First-principles data

VPtTe4 (P2/m) was studied in r2SCAN+rVV10, where its density of states within about 0.2 eV of the Fermi energy equals 0.416 states/eV per atom, its spin polarization P close to the Fermi level equals 24.68 % and its largest on-site spin moment equals 1.845 μB.